Compound & Symmetry & System & Functional & Remark & Relaxed ΔW$_{sep}$ per V atom (bulk-to-surface E$_{seg}$, negative if embrittling) [eV] & Relaxed (W$_{sep}$ − W$_{sep}$,pure)/W$_{sep}$,pure [%] \\
\hline
Rh & Fm$\bar{3}$m & (111) cleavage through a layer of substitutional V on Rh sites, Γ_V = 4.0 nm⁻² (1 per 4 primitive 2D cells), cell charge q = 0, cleaved between atomic planes spaced by 2.19 Å & RPBE on rescaled r2SCAN geometries & the same calculation in r2SCAN missed its lab check; may be of another magnetic state & 0.49 & 8.3 \\